DFT results

crystal, space group, case, method, remark, result
antipolar orthorhombic (Pbca) Hf0.5Zr0.5O2 with Sr on 3.12% of the cation sites and compensating vacancies on 1.56% of the O sites, -, "stress-free, one quasi-random Zr16Hf15SrO63 cell", DFT (r2SCAN), not checked against measurements, "min(apc, bpc, cpc) 5.033 Å; intermediate pseudo-cubic cell parameter 5.110 Å; longest pseudocubic lattice parameter 5.266 Å"
clean Cu(111), -, "reaction Hf(NMe2)4 → Hf(NMe2)3* + NMe2* (Hf(NMe2)4 = tetrakis(dimethylamido)hafnium) at a full inhibitor layer of 1-octanethiol (bound by OctSH → C8H17S* + ½ H2; 6.1 per nm²), less one molecule per cell,, lateral cell area 1.48 nm², under 10 Pa of gas", transition-state theory on r2SCAN+rVV10, "not checked against measurements; a surface atom is drawn up, over an unknown barrier; from a constrained structure, not a true saddle; the final products' energy is unknown; the inhibitors move aside, over an unknown barrier; with estimated vibrations", "log10 of the net turnover frequency in s⁻¹ at 150 °C, neglecting competing reactions -81.1; log10 of the net turnover frequency in s⁻¹ at 250 °C, neglecting competing reactions -66.7; log10 of the net turnover frequency in s⁻¹ at 350 °C, neglecting competing reactions -56.8"
hydrogen-passivated Si0.5Ge0.5(100)-2×1 surface with a single H bonded to every dimer atom, -, "etch step (*Si)GeH3 + *Si-H → *Si + *Si + GeH4(g) (GeH4 leaving, with a neighbour's H; once the site has reacted with 2 H2), Ge site with initial Ge-H bond lengths of 1.53, 1.53 and 1.54 Å and Ge-Si of 2.39 Å, cleavage of the 2.39 Å bond, 1.22 nm² surface cell", RPBE//r2SCAN+rVV10, not checked against measurements; may include the relief of strain in an etched pit; one random arrangement of the alloy, "reaction energy (to the adsorbed products, before desorption) 1.13 eV"
second intermediate in the aqueous cleavage of the Ge-Si bond of Ge(SiH3)(OH)2-SiH3 (a cluster model of SiGe) by F⁻, -, "3 further explicit waters, etchant at 1 mol/L, associative path; at this point: with the bond broken and a new group on the center", B3LYP-D4/C-PCM, -, Ge–Si(leaving group) distance 4.103 Å; internuclear separation R(Ge–F) of the new bond 1.821 Å; new bond–leaving group bond angle 108 degrees
the third transition state in the aqueous cleavage of the Si-N bond of Si(NHSiH3)(NH2)2-NHSiH3 (a cluster model of silicon nitride) by OH⁻, -, "3 further explicit waters, etchant at 1 mol/L, associative path; at this point: Si-N breaks", ωB97M-V/SMD//B3LYP-D4, -, WBI of the Si–N bond to the leaving group 0.20; IAO charge on the central Si atom 1.75 e; IAO charge on the leaving N -0.99 e
Ti, P63/mmc, "one nitrogen atom captured by a single vacancy, N adjacent to 6 Ti", DFT (r2SCAN), not checked against measurements; a site further from the vacancy may bind it more, binding energy of interstitial nitrogen to the vacancy excluding ZPE (positive for attraction) -0.13 eV; E_bind(N_i–vacancy) incl. ZPE (attraction positive) -0.13 eV
surface-hydroxylated m-HfO2(-111) (2.3 OH_t and 2.3 OH_br per nm²), -, "Cl atom (in Cl4Ta; bonded to Ta, and to Hf of the surface; Cl-Ta 2.44 Å, Cl-surface Hf 2.81 Å) of the adsorbed product of the step O-H* + TaCl5 → O-TaCl4* + HCl, adsorbed at an areal density of 0.76/nm²", r2SCAN+rVV10, the product may have lower forms, perpendicular height above the outermost heavy atom of the adsorbate-free substrate 0.9 Å
clean C54-TiSi2(001), -, "(1,3-cyclohexadiene)(p-cymene)ruthenium adsorbed, 1.57 nm² surface unit cell", transition-state theory on optB88-vdW//r2SCAN+rVV10, not checked against measurements; the adsorbed molecule has a nearly broken bond; the slab has a lower form, Arrhenius activation energy for molecular desorption (250 °C) 2.92 eV; log10 of the first-order rate constant for molecular desorption in s⁻¹ at 150 °C -15.0; log10 of the first-order rate constant for molecular desorption in s⁻¹ at 250 °C -8.4; log10 of the first-order rate constant for molecular desorption in s⁻¹ at 350 °C -3.9; log10 of the first-order rate constant for molecular desorption in s⁻¹ at 450 °C -0.6
CdTe, F-43m, "He interstitial at the (111) CTB, rotational twin, charge state 0", HSE06 on r2SCAN geometries, not checked against measurements, "ΔE_seg, most favourable site in the fault, negative values favouring segregation -0.079 eV"
a-InGaO (In:Ga = 1:2), -, "In atom (bonded to 6 O; 3.76 Å from the defect) at interstitial H (charge -1; as H on metal; nearest metals Ga at 1.5 Å, Ga at 2.2 Å, Ga at 2.8 Å, Ga at 3.1 Å and Ga at 3.7 Å)", DFT (r2SCAN), "not checked against measurements; a learned potential made the glass; usually not the lowest form at this charge; includes a lasting rearrangement of the glass; without the cell's charged background, about 0.2 eV higher per unit of positive charge; with the core hole its sign may differ", "initial-state ΔBE(In 1s) vs. the In mean in the defect-free film -0.28 eV; In 1s binding energy shift in the initial-state approximation, relative to the same atom without the defect 0.01 eV"
InGaZnO4 in the amorphous state, -, "Zn atom (with a share of the trapped electrons; neighbours O at 1.96, 1.97 and 1.97 Å; nearest metal In at 2.73 Å; 2.45 Å from the defect) at interstitial H (charge -1; as a hydroxyl; nearest metals Zn at 2.4 Å, Zn at 2.6 Å, In at 2.8 Å, In at 2.8 Å and In at 2.9 Å)", DFT (r2SCAN), "such values missed their lab check; a learned potential made the glass; it may ionize in a larger cell; metals trap two of the electrons, and in HSE06 such forms are almost never as stable as charge +1", ⁶⁷Zn quadrupolar coupling constant C_Q -13.3 MHz; asymmetry parameter of the nuclear quadrupole interaction 0.64
the first transition state in the aqueous cleavage of the Si-N bond of Si(NH2)3-N(CH3)2 (a cluster model of SiCN) by HF with H3O⁺, -, "3 further explicit waters, etchant at 1 mol/L, its parts already together, associative path; at this point: Si-F forms", B3LYP-D4/C-PCM, -, Si–N(leaving group) distance 1.864 Å; imaginary frequency magnitude 120 cm^-1; length of the partially formed Si-F bond 2.440 Å; bond angle between the attacking and departing groups 72 degrees
gaseous C2H5Br, -, name: bromoethane, ωB97M-V//ωB97X-D3(BJ), -, E(cation//cation) − E(cation//neutral) -0.05 eV
hydroxylated (-111) surface of monoclinic ZrO2 with 4.5 bridging OH groups per nm², -, "surface Zr atom (bonded to 6 O, and to O of the adsorbate; 1.3 Å below the adsorbate-free surface's top heavy atom) beside the adsorbed product of the step O-Zr(NMe2)3* + H2O → O-Zr(NMe2)2(OH)* + HNMe2 (earlier: Zr(NMe2)4 binds at O-H and loses NMe2 as HNMe2), adsorbed at an areal density of 0.75/nm²", PBEsol ΔSCF on r2SCAN+rVV10 geometries, "its lab check passed, but had no case like this; its calibration, in a metal, may not carry over; the product may have lower forms; less sure for a transition metal in a compound", binding energy Eb of the zirconium 3d5/2 level with respect to the vacuum level of the surface without adsorbates (calibrated to one measured line) 186.04 eV
cubic BAs, -, "H at an interstitial site (H_i), charge state q = 0, spin S = 1/2, defect density 1×10²⁰ cm⁻³", PBEsol (partly with r2SCAN force constants) + T-matrix and Boltzmann transport, "the same calculation in r2SCAN missed its lab check; leaves out scattering by the defect's spin or reorientation; from a small supercell, whose images affect the defect strongly; rough, as an atom is too loosely held to be harmonic", phonon thermal conductivity at 200 K 256 W/mK; phonon thermal conductivity at 400 K 162 W/mK; phonon thermal conductivity at 600 K 125 W/mK
wurtzite GaN with Ca on 8.33% of the cation sites and Zr on 8.33% of the cation sites, -, "(0001) film at +2% biaxial strain, one quasi-random Ga40Ca4Zr4N48 cell", DFT (LDA), not checked against measurements, basal-plane static dielectric constant at fixed strain 11.45; ε33^S (static) 13.62